Computed values

Crystal  Case  Functional  Remark  XPS chemical shift of Hf 4f7/2 from the substrate component [eV]
hydroxylated m-HfO2(-111) with terminal and bridging OH coverages of 2.3 and 2.3 nm⁻²  Hf atom (in C6H18HfN3O3; bonded to 3 N and O, and to 2 O of the surface) of the adsorbed product of the step O-Hf(NMe2)3* + O3 → O-Hf(NMe2)2(NMeCH2-OOOH)* (earlier: Hf(NMe2)4 binds at O-H and loses NMe2 as HNMe2), coverage = 0.76/nm2  PBEsol ΔSCF on r²SCAN+rVV10 geometries  its lab check passed, but had no case like this; the product may have lower forms; less sure for a transition metal in a compound  -0.68